Computed values

With r2SCAN ΔSCF on r2SCAN+rVV10 geometries, we obtain for a surface O atom (bonded to 2 Hf, and to Hf of the adsorbate; 0.7 Å below the adsorbate-free surface's top heavy atom) beside the adsorbed product of the step O-H* + O-Hf(NEt2)3* → (O)2Hf(NEt2)2* + HNEt2 (earlier: Hf(NEt2)4 binds at O-H and loses NEt2 as HNEt2) on hydroxylated monoclinic HfO2(-111), with 2.3 terminal OH and 2.3 bridging OH per nm² (coverage 0.76 per nm²) (remark: its lab check passed, but had no case like this; the product may have lower forms) an O 1s core ionization energy (relative to the vacuum level of the surface with no adsorbate, calibrated using one experimental peak) of 534.78 eV, an E_B(O 1s) − E_B(substrate O 1s) of -0.43 eV, an O 1s XPS shift due to initial-state effects, measured from the substrate's own peak of -0.53 eV and a final-state (screening) contribution to the O 1s binding energy shift from the substrate line of 0.10 eV.

Calculations on substitutional F at the O site in low-density amorphous InGaZnO4 (ρ = 5.53 g/cm³) (at an O site originally bonded to Zn at 2.07 Å, In at 2.09 Å, In at 2.15 Å, Zn at 2.17 Å, Fermi level at the conduction band minimum, against ½F2 and ½O2) with HSE06 (relaxed in HSE06) (remark: a learned potential made the glass; not checked against measurements; one site in one model) yield a formation energy of the defect in the +1 charge state of -0.88 eV.

Calculations on the gas-phase dissociation AlH(nBu) → Al(nBu) + H with PBE0-D3(BJ)//ωB97X-D3(BJ) (remark: not checked against measurements) yield a bond dissociation energy at 0 K of 2.09 eV.

Calculations on [Hg(H2O)6]^2+ + NH3 <=> [Hg(NH3)(H2O)5]^2+ + H2O (aqueous) with r2SCAN-D4/SMD//B3LYP-D4 with no outer waters (remark: the same calculation in ωB97M-V/SMD missed its lab check; the method's mean absolute error on like measurements is 8.8 log units) yield a log stability constant (log₁₀ K) at 25 °C of 10.7.

Calculations on an O atom (bonded to 2 Ga and 1 Zn; 2.70 Å from the defect) at interstitial H (charge -1; as H on metal; nearest metals Ga at 1.6 Å, Zn at 2.0 Å, Ga at 2.6 Å, Ga at 2.9 Å and Ga at 3.0 Å) in amorphous In-Ga-Zn oxide (In:Ga:Zn = 1:3:2) with HSE06 on r2SCAN geometries (remark: such values missed their lab check; a learned potential made the glass; usually not the lowest form at this charge) yield a C_Q (e²qQ/h) of ¹⁷O of 3.85 MHz.

Calculations on Ge_N in wurtzite GaN (charge +1, spin 1, about C3v symmetry, nucleus: Ge with 4 Ga at 2.26 to 2.35 Å, part of the defect and with the most spin) with DD-PBE0 on HSE06 geometries (remark: the isotropic part lacks core polarization) yield an isotropic ⁷³Ge hyperfine constant of 15.6 MHz and a ⁷³Ge axial hyperfine parameter b (defined by A∥ = a + 2b) of 13.9 MHz.

Calculations on B at the Σ3 (111)[1-10] symmetric tilt grain boundary in bcc Mo (GB solute coverage = 1.45 atoms nm⁻²) with DFT (PBEsol) (remark: the same calculation in r2SCAN missed its lab check) yield a segregation energy at the most stable site, relative to the most stable site in bulk Mo (negative = bound) of -2.78 eV.

Calculations on a C atom (in C3H9Si; bonded to 3 H and Si; one of 3 alike) of the adsorbed product of the step Si-H* + SiMe3(NMe2) → Si-SiMe3* + HNMe2 on 4H-SiC(0001) surface with each topmost Si atom capped by one H atom (adsorbed at a surface density of 1.02 × 10¹⁴ per cm²) with PBEsol ΔSCF on r2SCAN+rVV10 geometries (remark: not checked against measurements; the product may have lower forms) yield a C 1s core-electron binding energy (CEBE) relative to that of C with 3 H and one Si as bonded neighbours in the free Me3SiNMe2 molecule of -0.90 eV.

With LDA on r2SCAN geometries, we obtain for 1/3[-12-10](10-10) slip in Si (P6_3/mmc, hexagonal) (slip between atomic layers separated by 2.21 Å) (remark: not checked against measurements) an unstable SFE with out-of-plane relaxation only of 1526 mJ/m².

Calculations on gaseous SiCl(NH2)3 (name: triaminochlorosilane) with PBE0-D3(BJ)//ωB97X-D3(BJ) (remark: not checked against measurements) yield an IP_vert of 9.21 eV and an adiabatic IP of 8.72 eV.

Calculations on the band of the rock of CH3 bonded to N (the 3rd highest in wavenumber of 3 such; 2 modes per cell) at the reacting site before the step NMe2* + H* → HNMe2 (earlier: HNMe2 dissociates at a bond to H) on Ru(0001) (clean) (A_cell = 1.0 nm²) with rev-vdW-DF2 (remark: not checked against measurements) yield a per-cell infrared absorption intensity for light polarized normal to the surface of 0.0 km/mol.

Calculations on the TeCl3 + Cl⁺ + 2e⁻ channel in the electron ionization of gas-phase TeCl4 with B2GP-PLYP-D3(BJ)//ωB97X-D3(BJ) (remark: not checked against measurements) yield a thermochemical onset at 0 K of 15.32 eV.

Calculations on tricarbonyl(trimethylenemethane)ruthenium adsorbed on a full inhibitor layer of butyl(dimethylamino)dimethylsilane (bound by SiMe2(nBu)(NMe2) + H* → SiC6H15* + C2H7N; 2.1 per nm²), less one molecule per cell, on amorphous SiO2 with 4.1 OH per nm² (1.45 nm² cell) with transition-state theory on rev-vdW-DF2//r2SCAN+rVV10 (remark: not checked against measurements; one patch of a glass that a learned potential made; the slab has a lower form; with estimated vibrations) yield a decadic logarithm of the molecular desorption rate constant in s⁻¹ at 150 °C of 12.1.

Calculations on the gas-phase reaction InMe2(NHtBu) → InMe2(NH2) + Me2C=CH2 with PBE0-D3(BJ) yield an imaginary frequency of the transition state (absolute value) of 1303 cm⁻¹, a breaking C-H bond length in the transition state of 1.643 angstrom, a breaking N-C bond length in the transition state of 1.545 angstrom and a forming N-H bond length in the transition state of 1.167 angstrom.

With HSE06 on r2SCAN geometries, we obtain for an O atom (neighbours Ga at 1.94 Å (which has 4 O), Ga at 2.00 Å (4 O), Ga at 2.01 Å (4 O); 1.81 Å from the defect) at an O vacancy (charge +1; the missing O was bonded to 3 Ga; nearest metals Ga at 1.8 Å, Ga at 2.0 Å, Ga at 2.2 Å, Zn at 2.9 Å and Ga at 2.9 Å) in amorphous In-Ga-Zn oxide (In:Ga:Zn = 1:4:1) (remark: a learned potential made the glass; it may ionize in a larger cell; this form is never the stable one in HSE06) a local s spin magnetization inside the PAW sphere of 0.013 electrons and an on-site p spin magnetisation within the PAW radius of 0.024 electrons.

Calculations on the reaction C2H5O* + H2 → C2H6O + H* at a full inhibitor layer of iodoethane (bound by EtI + H* → C2H5* + HI; 4.5 per nm²) on amorphous Al2O3 with 7.2×10¹⁴ OH/cm² (1.11 nm² slab cell, gas phase at 10 Pa) with transition-state theory on HSE06-D3(BJ)//r2SCAN+rVV10 (remark: r2SCAN+rVV10 missed its lab check on layers' densities and losses; a lower path may exist; one patch of a glass that a learned potential made; the slab has a lower form) yield an Arrhenius activation energy at 250 °C, relative to the adsorbed state of 1.65 eV, a log10 of the surface reaction rate constant relative to the adsorbed state, k in s⁻¹, T = 250 °C of -5.9, a log10 of the reverse rate constant in s⁻¹ at 250 °C of 12.5 and a log10 γ (γ = reaction probability per collision) at 250 °C of -18.7.

With transition-state theory on HSE06-D3(BJ) on r2SCAN+rVV10 geometries, we obtain for He/graphene (single atom, free-standing sheet, C₆-ring vacancy with its 6 edge atoms replaced by O) (remark: not checked against measurements; rough, by a factor of ten or more; no tunnelling) a log10(rate/s⁻¹) for single-pore barrier crossing from the gas (p = 1 bar, T = 25 °C) of 7.7 and a log10(rate/s⁻¹) for single-pore barrier crossing from the gas (p = 1 bar, T = 400 °C) of 7.9.

Calculations on the reaction CH3CHNCH3* → CH3CNCH3* + H* on Ni/Si-terminated NiSi(111) with rev-vdW-DF2 (remark: this method missed its lab check) yield a forward activation barrier from the adsorbed reactant of 0.67 eV and an energy of the activated complex relative to the reactant in the gas phase of -1.56 eV.

With r2SCAN meta-GGA, we obtain for an O atom (bonded to 2 In, 1 Ga and 1 Zn; to 1 In, 1 Ga and 1 Zn without the defect; 2.95 Å from the defect) at an O vacancy holding one H (charge -1; as H on metal; the missing O was bonded to 1 In, 1 Ga and 2 Zn; nearest metals In at 1.8 Å, Zn at 2.0 Å, Zn at 2.3 Å, Ga at 2.7 Å and Ga at 3.5 Å) in amorphous In-Ga-Zn oxide (In:Ga:Zn = 2:1:1) (remark: not checked against measurements; a learned potential made the glass; it may ionize in a larger cell; metals trap two of the electrons, and in HSE06 such forms are almost never as stable as charge +1; without the cell's charged background, about 0.2 eV higher per unit of positive charge; with the core hole its sign may differ) an initial-state ΔBE(O 1s) vs. the O mean in the defect-free film of -0.03 eV and a change in the atom's initial-state O 1s binding energy on introducing the defect of 0.10 eV.

With RPBE//rev-vdW-DF2, we obtain for CH2OH/Pt(111) (remark: the same calculation in rev-vdW-DF2 missed its lab check) a formation energy referenced to gas-phase CH4, H2O and H2 of 1.50 eV.

Calculations on the aqueous cleavage of the B-O bond of B(OH)2-OPO(OH)2 (a cluster model of borophosphosilicate glass) by water (helped by H3PO4) (3 further explicit waters, etchant at 1 mol/L, associative path) with PBE0-D3(BJ)/SMD//B3LYP-D4 (remark: this method missed its lab check) yield a Gibbs free energy of activation ΔG‡ at 25 °C for the greatest climb from the reactants or any previously reached minimum of 30.4 kJ mol⁻¹ and a log10(k_Eyring/s⁻¹) per bond at 25 °C with 1 mol/L etchant of 7.5.

Calculations on a Zn atom (bonded to 4 O at 1.89 to 2.05 Å) in non-crystalline In–Ga–Zn oxide with [In]:[Ga]:[Zn] = 4:2:3 (defect-free, melt-quenched sample 3) with LAK on r2SCAN geometries (remark: such values missed their lab check; a learned potential made the glass) yield a QCC C_Q for Zn-67 of -19.7 MHz.

Calculations on a Ga atom (with a share of the trapped electrons; neighbours O at 1.88, 1.91 and 1.95 Å; nearest metal Ga at 2.44 Å; 3.81 Å from the defect) at interstitial H (charge -1; as a hydroxyl; nearest metals Ga at 2.4 Å, Ga at 2.5 Å, Ga at 2.5 Å, Ga at 2.6 Å and Ga at 2.7 Å) in amorphous Ga2O3 with HSE06 on r2SCAN geometries (remark: such values missed their lab check; a learned potential made the glass; metals trap two of the electrons, and in HSE06 such forms are almost never as stable as charge +1; includes a lasting rearrangement of the glass; the sign means little, as η is near 1) yield a C_Q (e²qQ/h) of ⁷¹Ga of 20.1 MHz and a quadrupole asymmetry parameter η of 0.95.

With transition-state theory on optB88-vdW//r2SCAN+rVV10, we obtain for bis(cyclopentadienyl)ruthenium adsorbed on a full inhibitor layer of acetic acid (bound by AcOH + NH2* → C2H3O2* + NH3; 4.3 per nm²), less one molecule per cell, on non-crystalline Si3N4 with 4.3 surface NH2 and 4.3 surface NH per square nanometer (1.16 nm² slab cell, gas phase at 10 Pa) (remark: not checked against measurements; one patch of a glass that a learned potential made; the slab has a lower form; with estimated vibrations) a log10 θ_mol,eq (fractional, non-reactive) at 250 °C of -3.9.